Calculated properties

[DFT (PBEsol)] ordered Na0.8Li0.2I (space group R-3m): elastic constant C13 = 12.88 GPa, elastic constant C33 = 29.37 GPa, elastic constant C44 = 12.20 GPa, Poisson's ratio (Hill average) = 0.273, longitudinal speed of sound in a polycrystal = 2.823 km/s, transverse speed of sound in a polycrystal = 1.577 km/s